Computed values

a 5-layer stack of MoS2 in AbA BcB CaC AcA CaC stacking (registry given bottom first, anions in caps) was studied in r2SCAN+rVV10 (remark: not checked against measurements), where its change in average atomic-site electrostatic potential from layer 4 to layer 5 (numbered from the bottom up) equals -7.5 mV and its interlayer charge transfer (electrons moving from layer 4 up to layer 5) equals 0.07 ×10¹² cm⁻².